Formula & Theory & Remark & Result \\
\hline
breakdown of SiH2OH already adsorbed on ruthenium (10-15) into SiH2* and OH* & r²SCAN+rVV10//rev-vdW-DF2 & not checked against measurements; a bond is so stretched that an adsorbate may be little more than its pieces & ΔE_rxn (species adsorbed separately) 0.02 eV \\
gas-phase reaction SiH3OCH(CH2N(CH3)2)(CH3) → CH3N(CH3)CH2C(CH3)O + SiH4 & optB88-vdW//PBE0-D3(BJ) & the same calculation in ωB97M-V missed its lab check on main-group barriers & transition-state enthalpy relative to reactants at 298 K, one step 229.5 kJ mol⁻¹ \\